Calculated properties

Task: estimate the PBEsol, harmonic result for NaFe4S4 (space group No. 65) (element: Fe).
Answer: lowest optical phonon at Γ (negative if imaginary) by PBEsol 89 cm⁻¹, highest phonon at Γ without the LO shift by PBEsol 427 cm⁻¹, lowest phonon among the waves that double the cell (negative if imaginary) by PBEsol 10 cm⁻¹, most imaginary phonon (negative, or 0 if there is none) by PBEsol 0 cm⁻¹, top of the phonon spectrum by PBEsol 435 cm⁻¹ and mean phonon frequency by PBEsol 273 cm⁻¹